{"compound": "atomistic model 4 of SiO₂ on the basal planes of 4H-SiC", "system": "C atom (bonded to 3 Si at 1.79 to 1.80 Å; 2.0 Å from the defect's centre; 3.1 Å into the 4H-SiC from the interface at the C face (000-1) of 4H-SiC) at a Si vacancy (charge -2; spin moment 2 μB; 3.9 Å into the 4H-SiC from the interface at the C face (000-1) of 4H-SiC) in a stack", "method": "DFT-HSE06", "remark": "one small model of the interface", "C IAO charge (ground state) [e]": -1.14}